Simulation summary

Na3Ir4Si4 [#139] by DFT-r2SCAN -> density 8.13 g/cm³, cohesive energy 5.20 eV/atom, states at Fermi level 0.217 per eV per atom
HgSbF7 [Pnma] by r2SCAN+rVV10 -> density 4.87 g/cm³, energy above competing phases 14 meV/atom, cohesive energy 3.30 eV/atom
Ca2PbHfSi2O10 [P-1] by DFT-r2SCAN -> density 5.50 g/cm³, energy above competing phases 4 meV/atom, cohesive energy 6.13 eV/atom
HgZn2Si3As6 [#5] by DFT-r2SCAN -> density 5.37 g/cm³, energy above competing phases 19 meV/atom, cohesive energy 3.08 eV/atom
Na3Mg2SbO6 [#12] by DFT-r2SCAN -> density 4.23 g/cm³, energy above competing phases -39 meV/atom, cohesive energy 4.44 eV/atom
TiTa6V12WS38 [#1] by DFT-r2SCAN -> density 4.63 g/cm³, energy above competing phases 22 meV/atom, cohesive energy 5.08 eV/atom
Ti3TaC3Sb2 [#11] by DFT-r2SCAN -> density 7.34 g/cm³, energy above competing phases 10 meV/atom, cohesive energy 6.31 eV/atom, states at Fermi level 0.39 per eV per atom
MoCoNi2 [Pmmn] by DFT-r2SCAN -> density 9.74 g/cm³, energy above competing phases 35 meV/atom, cohesive energy 4.92 eV/atom, states at Fermi level 0.75 per eV per atom
PtSbPo [#198] by DFT-r2SCAN -> density 11.52 g/cm³, energy above competing phases 66 meV/atom, cohesive energy 3.81 eV/atom, states at Fermi level 0.44 per eV per atom
Ta2Se [#12] by DFT-r2SCAN -> density 11.87 g/cm³, energy above competing phases 38 meV/atom, cohesive energy 6.64 eV/atom, states at Fermi level 0.47 per eV per atom
Ta14S29 [#1] by r2SCAN+rVV10 -> density 6.75 g/cm³, energy above competing phases 46 meV/atom, cohesive energy 5.93 eV/atom, states at Fermi level 0.21 per eV per atom
CsAlTe2 [C2/c] by r2SCAN+rVV10 -> density 4.31 g/cm³, energy above competing phases -94 meV/atom, cohesive energy 3.38 eV/atom
CsPbSi2O4Cl [P-3m1] by DFT-r2SCAN -> density 3.71 g/cm³, energy above competing phases 139 meV/atom, cohesive energy 5.21 eV/atom, states at Fermi level 0.02 per eV per atom
Cs2In2Al [Immm] by r2SCAN+rVV10 -> density 4.66 g/cm³, energy above competing phases -4 meV/atom, cohesive energy 2.35 eV/atom
VO (vanadium monoxide) [#59] by r2SCAN+U -> density 5.55 g/cm³; vs measured: VO (rock-salt, Fm-3m): density = 5.758 g/cm³ (287 K)
RhTi2Se4 [#12] by DFT-r2SCAN -> density 6.40 g/cm³, energy above competing phases 44 meV/atom, cohesive energy 4.64 eV/atom, states at Fermi level 0.53 per eV per atom
In8W7Se15S7 [#147] by DFT-r2SCAN -> density 6.26 g/cm³, energy above competing phases 19 meV/atom, cohesive energy 4.32 eV/atom
Ti2Ga5Ge [#134] by DFT-r2SCAN -> density 6.95 g/cm³, energy above competing phases 33 meV/atom, cohesive energy 3.78 eV/atom, states at Fermi level 0.25 per eV per atom
orthorhombic Pt3Si by DFT-PBEsol -> density 17.44 g/cm³, energy above competing phases 35 meV/atom, states at Fermi level 0.18 per eV per atom; vs measured: density = 17.19 g/cm³ (β, CFe3 type)
ReIrAl3 [I41/amd] by revTPSS -> density 11.03 g/cm³, states at Fermi level 0.31 per eV per atom
Fe3Ga2 [C2/m] by DFT-r2SCAN -> density 7.45 g/cm³, energy above competing phases 49 meV/atom, cohesive energy 4.01 eV/atom, states at Fermi level 0.42 per eV per atom
Mn4FeSb4 [#12] by DFT-r2SCAN -> density 6.82 g/cm³, energy above competing phases 97 meV/atom, cohesive energy 3.20 eV/atom, states at Fermi level 0.36 per eV per atom
Mn3Al2Si3O12 [#230] by r2SCAN+U -> density 4.19 g/cm³, energy above competing phases -19 meV/atom; vs measured: density = 4.19 g/cm³ (spessartine garnet)
Fe3N (triiron nitride) [#20] by DFT-r2SCAN -> density 7.20 g/cm³, energy above competing phases 76 meV/atom, cohesive energy 4.71 eV/atom, states at Fermi level 0.44 per eV per atom; vs measured: Fe3N (P6322): density = 7.36 g/cm³